compound & symmetry & system & functional & result \\
\hline
Si$_6$CGe$_5$ & P3m1, No. 156 & biaxial ε$_∥$ = +3%, (0001) plane & PBEsol & out-of-plane strain normal to (0001) -1.203 % \\
SnGe$_4$Si$_7$ & Cm, No. 8 & +1.5% strain applied along the [010] axis & PBE & mean atomic volume 22.8 A^3/atom \\